DFT results

compound  space group  method  elastic constant C33 [GPa]  elastic constant C44 [GPa]  νH  aggregate compressional wave velocity VP [km s⁻¹]  S-wave velocity of the polycrystalline material [km s⁻¹]  Debye characteristic temperature from elastic data [K]
tetragonal Cu₄PtRh  No. 123  GGA-PBEsol  205.1  122.4  0.354  4.830  2.296  332.2
rhombohedral AuSr₂N  No. 166  GGA-PBEsol  90.17  29.05  0.279  3.458  1.915  222.3
tetragonal AlNb  No. 129  GGA-PBEsol  260.1  56.89  0.311  5.989  3.138  406.6
rhombohedral TaCu₃SSe₃  No. 160  r²SCAN  62.90  27.74  0.239  3.450  2.022  237.2